According to HSE06 on r²SCAN geometries, an O atom (bonded to 1 Ga and 2 Zn; 3.00 Å from the defect) at interstitial H (charge -1; as H on metal; nearest metals Zn at 1.7 Å, Ga at 1.7 Å, Zn at 2.7 Å, Ga at 3.2 Å and Ga at 3.2 Å) in InGaZnO4 in the amorphous phase (remark: such values missed their lab check; a learned potential made the glass; usually not the lowest form at this charge) has a C_Q (e²qQ/h) of ¹⁷O of 5.64 MHz.